Computed values

Formula & System & Theory & Remark & Harmonic wavenumber [cm⁻¹] \\
\hline
(101)-oriented alpha-cristobalite SiO2 with 4.9 Q3 Si-OH surface sites per nm² & band of the O-H stretch of OH bonded to Si and Zr (one mode per cell) at the reacting site before the step Zr-O-H* + HfCl4 → Zr-O-HfCl3* + HCl (earlier: ZrCl4 binds at O-H and loses Cl as HCl, then H2O replaces the grafted group's Cl with OH, releasing HCl (three times)), cell area 1.6 nm² & PBEsol & such values missed their lab check in r2SCAN+rVV10 & 3548 \\